Computed values

ZrTeS$_4$ (space group C2/m), two-dimensional structure, 5 layers by r2SCAN+D3(BJ) (remark: doubtful) -> electron effective mass 0.23 m_e
In$_4$AlN$_5$ (space group I$\bar{4}$m2), O$_{N}$ defect (site 3 of 3), 1 in 25 by DFT-LDA -> calculated gap between filled and empty levels 0.000 eV
LaCo$_4$B$_4$(001) (space group P4$_2$/n), 3.8 Å film by MS-PBEl -> work function 4.14 eV
SrCa2Pt9 (space group C2/m), Mg substituting for Ca, 1 in 6 by DFT (PBEsol) -> substitution energy 1.20 eV
AgCu$_2$PSe$_4$ (space group I$\bar{4}$2m), Mn$_{Cu}$ defect, 1 in 8 by CAM-B3LYP (remark: doubtful: the moment doesn't fit the electron count, so bands are partly filled on this k-mesh) -> calculated widest gap near the Fermi level 1.995 eV, calculated gap between filled and empty levels 0.000 eV, net spin moment of the cell 4.25 μB, largest spin moment on one atom 4.364 μB
Zr$_4$CN$_3$(110) (space group P4/mmm), 6.9 Å film by DFT (r2SCAN) -> work function 2.35 eV
MgHf$_2$In$_3$(110) (space group P4/mmm), 8.8 Å film by DFT (r2SCAN) -> surface energy 1.15 J/m2
SiC (space group Amm2), (010) surface, 15.7 Å film by r2SCAN+rVV10 -> surface energy 2.70 J/m2 [expt.: SiC (phase not stated): mean surface energy 2.8 J/m² (ceramic)]